| Compound | Symmetry | System | Theory | Remark | Result |
|---|---|---|---|---|---|
| Mo2CoNiSi2 | R3m | - | PET-OMat-S (machine-learned potential) | - | single-crystal elastic constant C44 51.75 GPa; Hill-averaged Poisson ratio 0.381; polycrystalline longitudinal sound velocity 5.829 km s⁻¹; polycrystalline transverse sound velocity 2.552 km s⁻¹; Debye temperature (elastic) 352.9 K |
| ZrSn2S2Se4 | Cm | sheet, 2 layers | r2SCAN+D3(BJ) | - | cleavage energy 0.31 J m-2 |
| Ag6 Sn1 Zn6 | C2/m, no. 12 | substitutional gallium on the zinc site (site 1 of 2), 1 out of 12 | LDA | - | mean density of states in a window of roughly ±0.4 eV centred on EF 0.250 states/eV per atom |
| CdCl2-type cadmium(II) bromide | R-3m, no. 166 | isolated sheet, 1L | r2SCAN+D3(BJ) | - | ionization potential 7.60 eV |
| C1 N3 Nb2 V2 | P3m1, no. 156 | (11-20)-oriented surface, 4.3 Å thick film | HSE06 | doubtful: the cells may be in different spin or electronic states, so their differences needn't come from the stated change | mean density of states in a window of roughly ±0.2 eV centred on EF 0.434 states/eV per atom |
| Ca1 Cu2 F8 Sr1 | I-4, no. 82 | substitutional gallium on the copper site (site 2 of 2), 1 out of 8 | DD-r2SCANH | doubtful | calculated maximum bandgap in the neighbourhood of the Fermi energy 4.649 eV |
| Co2Si | Pnma | Pt substituting for Co (site 1 of 2), 1 in 16 | r²SCAN | - | lattice constant a 4.921 Å; lattice constant b 3.732 Å; lattice constant c 7.003 Å; ⟨dNN⟩ (dopant site, 13-fold coordination) 2.576 Å; ΔV/V (per-atom volumes) 2.725 % |
| ScAuGa | P-6m2 | - | HSE06 | - | mean density of states in a window of roughly ±0.4 eV centred on EF 0.329 states/eV per atom |